First-principles data

Calculations on interstitial Ti in TiSn2O4 (P42/mbc) with r2SCAN with HSE06 band edges yield a (4+/3+) charge transition level below the CBM of 0.55 eV.
Calculations on F substituting for Se (F_Se) in orthorhombic Ba₂OSe (Pmn2₁, #31) with r2SCAN+rVV10 with HSE06 band edges (remark: further charges may be stable) yield a donor ionization energy (+/0) of 0.13 eV.
With r2SCAN with HSE06 band edges, we obtain for Cl substituting for O (Cl_O) in ferroelectric LiNbO₃ (remark: further charges may be stable) a donor ionization energy (+/0) of 0.63 eV.
With DD-RSH-CAM, we obtain for a Zr interstitial (Zrᵢ) in triclinic Y₄Zr₃O₁₂ (P1̄, #2) a donor ionization energy (+/0) of 1.40 eV and a (0/−) charge transition level below the CBM of 0.65 eV.
With r2SCAN with HSE06 band edges, we obtain for F on O's site in LuBi3O6 (R-3) (site 18f at 0.02 0.17 0.87) a donor ionization energy (+/0) of 0.81 eV.
With r2SCAN with HSE06 band edges, we obtain for a Lu interstitial (Luᵢ) in orthorhombic Lu₃B₅O₁₂ (Pmna, #53) a (0/−) charge transition level below the CBM of 0.37 eV.
With r2SCAN with HSE06 band edges, we obtain for a Ti interstitial (Tiᵢ) in orthorhombic Ti₃O₃N₂ (Cmcm, #63) (remark: further charges may be stable) a (3+/2+) charge transition level below the CBM of 0.60 eV.
Calculations on a Sc interstitial (Scᵢ) in B-type Sc₂O₃ with r2SCAN with HSE06 band edges yield a donor ionization energy (+/0) of 0.03 eV.
With r2SCAN with HSE06 band edges, we obtain for F substituting for O (F_O) in triclinic BiNbO₄ (P1̄, #2) (Wyck. 2i, x/a = 0.46, y/b = 0.17, z/c = 0.86) (remark: further charges may be stable) a donor ionization energy (+/0) of 0.43 eV.
With r2SCAN+rVV10 with HSE06 band edges, we obtain for Al at an interstitial site (Alᵢ) in h-BN (remark: further charges may be stable) a (−/2−) charge transition level below the CBM of 0.13 eV.
With HSE06, we obtain for C on P's site in black P (Cmce) a (0/−) charge transition level below the CBM of 0.52 eV.
With r2SCAN with HSE06 band edges, we obtain for vanadium substituting for W in rhombohedral Ba₃W₂O₉ (R3̄c, #167) (remark: further charges may be stable) a (−/2−) charge transition level below the CBM of 0.52 eV.